DFT results

orthorhombic GaInBAs3 in Imm2, #44, cadmium-for-indium substitution (CdIn), substituted fraction x = 1/5 | DFT-HSE06 | calculated widest gap near the Fermi level: 0.498 eV | calculated gap between filled and empty levels: 0.000 eV
rhombohedral SnNiF6 in R-3, #148 | evGW@r2SCAN | calculated widest gap near the Fermi level: 7.707 eV | calculated gap between filled and empty levels: 7.707 eV
Sr3GeO in Imma, Bi substituting for Ge, 1 in 8 | DFT-HSE06 | calculated widest gap near the Fermi level: 0.572 eV | calculated gap between filled and empty levels: 0.000 eV
B-Ta2O5 | DFT-HSE06 | calculated widest gap near the Fermi level: 4.640 eV | calculated gap between filled and empty levels: 4.640 eV [experimental value: Ta2O5 (phase not stated): band gap = 3.9 eV]
Zr2TiGeO8 in Cmmm | DFT-HSE06 | calculated widest gap near the Fermi level: 3.343 eV | calculated gap between filled and empty levels: 3.343 eV
monoclinic HgCd5Se6 in Cm, #8, aluminum-for-cadmium substitution (AlCd) (site 4 of 5), substituted fraction x = 1/15 | DFT-HSE06 | calculated widest gap near the Fermi level: 1.119 eV | calculated gap between filled and empty levels: 0.000 eV
MgO, gallium-for-magnesium substitution (GaMg), 12.5% Ga doping | DFT-HSE06 (remark: doubtful: the run may have ended in a false, metastable or unconverged electronic or spin state) | calculated widest gap near the Fermi level: 3.973 eV | calculated gap between filled and empty levels: 0.000 eV | net spin moment of the cell: 0.111 μB | largest spin moment on one atom: 0.048 μB [experimental value: undoped MgO (magnesia, Fm-3m): band gap = 7.8 eV]
tetragonal InCd2LiTe4 in I-42m, #121, magnesium-for-indium substitution (MgIn), substituted fraction x = 1/4 | DFT-HSE06 | calculated widest gap near the Fermi level: 1.969 eV | calculated gap between filled and empty levels: 0.000 eV
anorpiment (As2S3), silicon-for-arsenic substitution (SiAs) (site 1 of 4), substituted fraction x = 1/16 | evGW@r2SCAN | calculated widest gap near the Fermi level: 1.943 eV | calculated gap between filled and empty levels: 1.943 eV [experimental value: undoped As2S3 (phase not stated): band gap = 2.6 eV]
monoclinic FeOBr in P2/c, #13, neutral oxygen vacancy (VO), 24-atom supercell | DFT-HSE06 (remark: doubtful) | calculated widest gap near the Fermi level: 1.098 eV
cubic Cr4GaCuS8 in F-43m, #216 | Hartree-Fock (remark: not the ground state) | calculated widest gap near the Fermi level: 7.353 eV | calculated gap between filled and empty levels: 7.353 eV
monoclinic PtSn2HfS8 in C2/m, #12, gallium-for-tin substitution (GaSn), substituted fraction x = 1/4 | DFT-HSE06 (remark: doubtful: the k-mesh, or the interpolation on it, may be too coarse) | calculated widest gap near the Fermi level: 1.411 eV